When SiGe (F-43m) with a substitutional vanadium concentration of 1.5×10²¹ cm⁻³ (6.25% of the silicon sublattice) (ordered alloy supercell, periodic charge-neutral doping, pristine r2SCAN lattice constants, SOC not included) is calculated with TASK on r²SCAN geometries (remark: the same calculation in HSE06 missed its lab check), the theoretical band gap change of the undoped host at the same hole concentration in a jellium background is 0.035 eV, the optical effective mass for the same hole doping modelled by a uniform neutralising background instead of dopants is 0.322 m_e and the unscreened plasmon energy of the undoped host at matched hole density in a homogeneous neutralizing background is 2.50 eV. We ran DFT-r2SCAN on aluminium arsenide (#216) (pulled along [111] under a steady isostatic pressure of 4 GPa, otherwise free to deform, stress and strain zeroed after pressurization) and found that its shortest interatomic distance d(Al–As) at the highest stress for pairs that were neighbours before straining is 2.44 Å and its max. Al-As interatomic distance at max. stress (zero-strain neighbor list) is 2.86 Å. We ran DD-PBE0 + transition-state theory with r²SCAN prefactors on an O vacancy in amorphous In-Ga oxide (In:Ga = 1:1) (mean over sites) (remark: a learned potential made the glass; not checked against measurements) and found that its log10(k/s⁻¹) for the lowest-barrier vacancy jump at 100 °C, q = +2 is 3.3. When V_O–S complex near the a-Al<sub>2</sub>O<sub>3</sub>/a-InGaZnO<sub>4</sub> interface (depth in a-InGaZnO<sub>4</sub> = 0.7 Å, relative to interface 2) is calculated with TASK (remark: one site in one model; shallow levels aren't counted; the passivant doesn't stay bonded at the defect; includes a wider rearrangement of the stack; a more oxidized form may be more stable; its depth differs with its charge), the lowest-formation-energy charge state with the Fermi level at the valence band edge of amorphous InGaZnO<sub>4</sub> is 6 e. When gaseous GaMe3(py) (name: trimethyl(pyridine)gallium) is calculated with B2GP-PLYP-D3(BJ)//ωB97X-D3(BJ) (remark: not checked against measurements), the vertical IP is 8.43 eV, the adiabatic ionization energy is 7.36 eV, the E(neutral) − E(anion) with both at the neutral equilibrium geometry is 0.03 eV, the adiabatic electron affinity is 0.48 eV and the vertical photodetachment energy of the anion is 0.70 eV. We ran r²SCAN ΔSCF on a pair made of a selenium atom occupying an arsenic lattice site and a zinc atom occupying a gallium lattice site in gallium(III) arsenide (charge 0, atom: Zn with 3 As at 2.42 Å and 1 Se at 2.58 Å, part of the defect) (remark: such values missed their lab check, which had only other elements; one k-point can split like atoms by about 0.3 eV) and found that its Zn 2p core-level shift with respect to Zn_Ga in the -1 charge state is 0.50 eV, its initial-state contribution to the Zn 2p core-level shift relative to substitutional Zn on the Ga site in charge state -1 is 0.39 eV and its final-state component of the Zn 2p CLS (vs. Zn_Ga with q = -1) is 0.11 eV. When the gas-phase ligand exchange WH3F3 + SiH4 → WH4F2 + SiH3F is calculated with ωB97X-D3(BJ), the W–F bond distance (reacting bond, first reactant) is 1.82 Å, the Mayer bond order of the reacting W-F bond in the first reactant is 1.13, the Hirshfeld charge q_W in reactant 1 is 0.69 e, the separation between the Si and H atoms of the second reactant's reacting bond is 1.48 Å, the Mayer bond order in reactant 2 of the Si–H bond involved in the reaction is 0.96 and the Hirshfeld (stockholder) charge of silicon in the second reactant is 0.29 e. We ran PBEsol on r²SCAN geometries on one impact of a neutral 25 eV He atom on clean (100) surface of tungsten (at normal incidence, lateral offsets 1.45 Å and 1.70 Å from two W atoms at the top, surface at 0 K) (remark: not checked against measurements; one trajectory, not a mean; too near zero to tell its sign) and found that its residual energy change ΔE (relaxed slab and departed species at rest minus unperturbed slab and free projectile) is -0.11 eV. We ran HSE06 on r²SCAN geometries on Ni interstitial in a-Y<sub>2</sub>O<sub>3</sub> (charge q = +1, average of all cells) (remark: not checked against measurements; a learned potential made the glass; a lower path may be missing) and found that its barrier to diffuse 10 Å from its lowest-energy site is 2.42 eV. When a missing O atom near the interface of noncrystalline SiO<sub>2</sub> with the β-Ga<sub>2</sub>O<sub>3</sub>(-201) surface (3.7 Å into the β-Ga<sub>2</sub>O<sub>3</sub> layer from interface 1, site with 3 gallium neighbours) is calculated with TASK (remark: one site in one model; shallow levels aren't counted; a nearby site is lower; a lower state of another sort isn't counted), the lowest-formation-energy charge state, E<sub>F</sub> at VBM of β-Ga<sub>2</sub>O<sub>3</sub> is 2 e and the thermodynamically stable charge state with Fermi level at the conduction band edge of β-Ga<sub>2</sub>O<sub>3</sub> is 0.00 e. We ran RPBE//rev-vdW-DF2 on the reaction cyclo[CH(SiCl<sub>2</sub>)CHCHCHCH]* → (Cp)* + SiCl<sub>2</sub>* on Si/Ti-terminated Ti<sub>5</sub>Si<sub>3</sub>(0001) (remark: not checked against measurements; the program warned about an electronic state) and found that its reaction energy with each species adsorbed separately is -1.30 eV. When a bilayer of GaSe-type GaInSe2 (Se-Ga-In-Se from the bottom) in AbbA BccB stacking (stacking listed bottom to top, anions in uppercase) is calculated with optB86b-vdW (remark: not checked against measurements; sensitive to the choice of valence shells), the vertical distance between the nearest atomic planes of adjacent layers is 3.100 Å. When a single Cl adatom on bare TiC(100) is calculated with transition-state theory on rev-vdW-DF2 with r²SCAN+rVV10's prefactor (remark: the same calculation in r2SCAN+rVV10 missed its lab check on barriers), the adatom hop rate per path along the easy diffusion direction at 25 °C is 1.6e+09 s⁻¹, the adatom hop rate per path along the easy diffusion direction at 100 °C is 6.8e+09 s⁻¹, the adatom hop rate per path along the easy diffusion direction at 250 °C is 3.5e+10 s⁻¹ and the adatom hop rate per path along the easy diffusion direction at 400 °C is 8.6e+10 s⁻¹. We ran binary-encounter-Bethe (BEB) theory on G0W0 levels//ωB97X-D3(BJ) on gaseous Si(SiH3)2 (name: bis(silyl)silicon) (remark: not checked against measurements) and found that its electron kinetic energy at the ionisation cross-section peak (E<sub>peak</sub>) is 54 eV. We ran DD-PBE0 on HSE06 geometries on a sodium atom occupying an aluminum lattice site in aluminium nitride (charge -1, spin 1/2, about Cs symmetry, nucleus: Al with 4 N at 1.88 to 1.90 Å, 4.57 Å from the atom with the most spin, mean of 2 alike) and found that its ²⁷Al quadrupolar coupling constant is -2.32 MHz and its N↑ − N↓ in the atom's Voronoi cell is 0.004 electrons. We ran PBEsol on HSE06 geometries on a pair made of a strontium atom occupying a hafnium lattice site and a tantalum atom occupying a hafnium lattice site in monoclinic hafnium dioxide (#14) (charge 0, spin 1/2, about C1 symmetry, nucleus: Sr with 7 O at 2.32 to 2.47 Å, part of the defect, 2.37 Å from the atom with the most spin) (remark: the isotropic part lacks core polarization) and found that its a<sub>iso</sub>(⁸⁷Sr) is -13.3 MHz and its axial hyperfine constant b(⁸⁷Sr) (with A∥ = a + 2b) is -5.84 MHz. When a pair made of an arsenic atom occupying a nitrogen lattice site and a phosphorus atom occupying a nitrogen lattice site in gallium(III) nitride (global-minimum configuration found for each charge state) is calculated with DFT-HSE06 (remark: not checked against measurements), the lowest principal value of the defect elastic dipole, q = +1, Fermi energy at the valence-band maximum (expansion positive) is 29.3 eV, the intermediate principal value of the elastic dipole tensor (positive = expansive) for charge state +1, Fermi level at the VBM is 42.3 eV and the largest eigenvalue of the defect force-dipole tensor at charge +1, with the Fermi level at the valence band edge (positive when the defect expands the lattice) is 42.7 eV. We ran HSE06+D3(BJ) on S-on-O substitution near the interface between an amorphous HfO<sub>2</sub> overlayer and a MoS<sub>2</sub> monolayer (z = 1.2 Å into a-HfO<sub>2</sub> (z = 0 at interface 1), bonding neighbors: 3 Hf) (remark: one site in one model) and found that its net spin magnetic moment in charge state +6 is 0.00 μB, its closest-neighbor bond length of the S atom, to O, charge state +6 is 1.475 Å and its intrinsic atomic orbital charge, S atom, q = +6 is 1.45 e. When interstitial Be in ZrN (Fm-3m) is calculated with RPBE on r²SCAN geometries (remark: not checked against measurements), the heat of solution of Be from bulk beryllium is 4.42 eV. We ran TASK on r²SCAN+rVV10 geometries on R3m γ-InSe with 2% Sn_In (Sn concentration 3.4×10²⁰ cm⁻³) (bulk layered crystal, periodic array of neutral dopants, site beside 3 Se and 1 In (in its layer's upper half, along z), at the undoped r2SCAN+rVV10 lattice, site symmetry m, no spin-orbit coupling) (remark: not checked against measurements; another form is close in energy, and other methods may prefer it) and found that its energy shift of the lowest minority-spin split CBM level relative to the undoped host is -0.140 eV, its share of the minority-spin CBM spectral weight carried by the lowest split level is 68 %, its shift of the second-lowest minority-spin CBM-derived level upon doping is 0.214 eV and its spectral weight of the second-lowest-energy component of the split conduction band minimum in the minority-spin channel is 30 %. When the recoil ejection of Si from the surface of α-cristobalite SiO2(101) with 4.9 Si-H per nm² (kick along the outward normal to the Si atom, which has 4 Si-O bonds to the surface and lies 2.36 Å below the highest atom, 1.63 nm² cell at 0 K) is calculated with r²SCAN molecular dynamics (remark: not checked against measurements; it passes close to another atom), the threshold energy for recoil ejection of Si in the form of SiO is 29.6 eV. When atomic Cl adsorbed on Si-terminated IrSi(011) (axes b < a < c) precovered with 5.1 OH per nm² (1.57 nm² cell) is calculated with RPBE//rev-vdW-DF2 (remark: the same calculation in rev-vdW-DF2 missed its lab check on clean surfaces), the adsorption energy E<sub>ads</sub> (negative = bound) is -2.15 eV and the ΔΔE_ads vs. clean surface (positive = weaker binding) is 1.15 eV. We ran r²SCAN+rVV10 on the reaction P=O + HCl → P(Cl)-OH of one molecule with one P=O bond in borophosphosilicate glass with three B and two P to 14 Si (modelled as Si28B6P4O75) (at one 1.45 Å bond picked as typical, with the attacked P bonded to O at 1.45, O at 1.56, O at 1.56 and O at 1.58 Å, and the double bond's O to 1 P) (remark: this method missed its lab check on reaction energies; the glass is a bond-switching model; includes a lasting rearrangement of the glass) and found that its ΔE<sub>rxn</sub> (vs. free molecule + empty glass, negative = favourable) is 0.63 eV. We ran LAK on r²SCAN geometries on an O atom (bonded to 2 In and 1 Zn; 3.04 Å from the defect) at an O vacancy (charge +2; the missing O was bonded to 2 In, 1 Ga and 1 Zn; nearest metals In at 1.9 Å, Ga at 2.0 Å, In at 2.6 Å, In at 2.9 Å and Zn at 3.2 Å) in amorphous In-Ga-Zn oxide (In:Ga:Zn = 3:1:2) (remark: such values missed their lab check; a learned potential made the glass; includes a lasting rearrangement of the glass) and found that its ¹⁷O quadrupole coupling C_Q (eQV_zz/h) is 3.98 MHz.